{"compound": "one Pb atom adsorbed on O-covered TiN(111) (1 ML O at the positions of the next N plane)", "method": "r²SCAN+rVV10", "remark": "an idealized termination", "shortest distance to an O atom at the most stable adsorption site [angstrom]": 2.30, "Δz from the clean surface's topmost atom, at the most stable binding site [angstrom]": 1.72, "Bader charge at the preferred adsorption site [e]": 1.35, "absolute value of the Hirshfeld-projected spin moment on the adatom, most stable site [μ_B]": 0.00}
{"compound": "a single Au adatom on bare MgO(100)", "method": "r²SCAN+rVV10", "shortest distance to an O atom at the most stable adsorption site [angstrom]": 2.20, "Δz from the clean surface's topmost atom, at the most stable binding site [angstrom]": 2.18, "Bader charge at the preferred adsorption site [e]": -0.31, "absolute value of the Hirshfeld-projected spin moment on the adatom, most stable site [μ_B]": 0.72}
{"compound": "isolated hafnium adatom on the clean (0001) face of alpha-phase Al2O3", "method": "r²SCAN+rVV10", "remark": "the adatom is metastable, as it's lower once it enters or rearranges the surface", "shortest distance to an O atom at the most stable adsorption site [angstrom]": 2.00, "Δz from the clean surface's topmost atom, at the most stable binding site [angstrom]": 1.31, "Bader charge at the preferred adsorption site [e]": 1.44, "absolute value of the Hirshfeld-projected spin moment on the adatom, most stable site [μ_B]": 0.00}